Calculated properties

hexagonal AlIn₃Y₅ [P6₃/mcm] was studied in r2SCAN meta-GGA, where its resistivity times mean free path along worst axis equals 55.7 ×10⁻¹⁶ Ω m² and its spin polarisation of current equals 4 %.
The 193Ir nuclear gamma resonance (NGR) spectrum of orthorhombic Ir₅NiZr₆ [Immm] was studied in r2SCAN meta-GGA, where its mean isomer shift against Ir metal equals 1.56 mm/s.
Ba4Cu3TiO9 [Pm-3n] was studied in r2SCAN+U, where its nearest neighbours (Cu–O) equals 1.95 Å, its nearest neighbours (Ti–O) equals 2.00 Å and its nearest neighbours (Ba–O) equals 2.79 Å.
Within r2SCAN+rVV10, monoclinic TmRbGeTe₃ [P2₁/m] is found to have an electron effective mass of 0.34 electron masses.